Calculated properties

Compound, Space group, Functional, Energy of mixing from Pd3In and Pd3Pb in the Pm-3m structure [meV/atom]
Pd12In3Pb intermetallic, "Im-3m, cubic", DFT-PBE, 4.184